Simulation summary

Crystal  Symmetry  Case  Theory  Remark  ¹⁷O Fermi contact term [MHz]  Oxygen-17 anisotropic hyperfine constant b, defined by A∥ = a + 2b [MHz]  Nuclear quadrupole coupling constant of ¹⁷O [MHz]  net spin within the atom's Voronoi cell [electrons]
alpha-quartz SiO2  P3221  As–H complex (As_Si–H_i), charge +1, spin 1/2, about C1 symmetry, nucleus: O with 1 Si at 1.65 Å and 1 As at 1.72 Å, 1.72 Å from the atom with the most spin  DD-PBE0 on HSE06 geometries  this charge is never the stable one  -46.0  -7.87  -8.57  0.039